At the r2SCAN+rVV10 level, an SnS-type monolayer of SiSe (relaxed from a polar start) (remark: not checked against measurements; another form is lower than the polar one) shows a lattice parameter in the armchair direction of 4.818 Å, a length of the zigzag lattice vector of 3.549 Å, a distance between the top and bottom atomic planes of 2.55 Å and an off-center displacement of the metal ions along the armchair axis of 0.744 Å.